hexagonal YGaO3 (P63cm) / HSE06 / theoretical minimum vertical gap between the valence and conduction bands: 4.77 eV / theoretical electronic band gap Eg with SOC included: 4.74 eV